How well do first-principles methods describe RbCoO2 (Pbca)?

### Density
| source | value | notes |
|---|---|---|
| r2SCAN+U | 4.47 g/cm³ | calculated |
| expt. | 4.46 g/cm³ | orthorhombic, powder, directly measured, not X-ray density |